We ran LDA on Bi1 Co1 S3 (C2/m) and found that its lowest optical-branch frequency at the BZ center (negative for an imaginary mode) is 62.64 cm-1. We ran PET-MAD-S 1.6 (machine-learned potential) on γ-ZrH (ε_biax = +0.8% in the (001) plane) and found that its lowest optical-branch frequency at the BZ center (negative for an imaginary mode) is 148.8 cm-1. We ran r2SCAN+D3(BJ) on F4 H2 Mg1 (C2/m) and found that its lowest optical-branch frequency at the BZ center (negative for an imaginary mode) is -124.3 cm-1. When H2 S1 Sr2 (P-3m1) is calculated with SG4, the lowest optical-branch frequency at the BZ center (negative for an imaginary mode) is 100.2 cm-1, the mean high-frequency relative permittivity is 4.287, the strong optical absorption onset E_onset at 10 μm⁻¹ is 3.092 eV, the R at 589 nm is 15.70 %, the real refractive index (589 nm) is 2.312 and the 589 nm extinction coefficient is 0.000. We ran MACE-MPA-0 (machine-learned potential) on Rb3NbTe4 (I-43m) and found that its lowest optical-branch frequency at the BZ center (negative for an imaginary mode) is 35.69 cm-1. When Ga1 Lu1 O3 (Imma) is calculated with WC, the lowest optical-branch frequency at the BZ center (negative for an imaginary mode) is -105.6 cm-1. When Cu1 Hg7 (Fmmm) is calculated with r²SCAN, the lowest optical-branch frequency at the BZ center (negative for an imaginary mode) is -27.37 cm-1. When Br1 C5 Cl2 I2 N1 (P2_1/c) is calculated with LDA, the lowest optical-branch frequency at the BZ center (negative for an imaginary mode) is 15.76 cm-1. When CrPt12 (Im-3) is calculated with GGA-PBEsol (remark: not the ground state), the lowest optical-branch frequency at the BZ center (negative for an imaginary mode) is 65.97 cm-1. When Cd2 O4 Pt1 (Cmmm) is calculated with GGA-PBEsol, the lowest optical-branch frequency at the BZ center (negative for an imaginary mode) is 69.59 cm-1. When Ir3 O6 Rb1 (C2/m) is calculated with PET-OMat-S (machine-learned potential), the lowest optical-branch frequency at the BZ center (negative for an imaginary mode) is 52.96 cm-1. We ran MACE-MPA-0 (machine-learned potential) on Ba2 In1 O1 Sr1 (P4/mmm) and found that its lowest optical-branch frequency at the BZ center (negative for an imaginary mode) is 46.72 cm-1.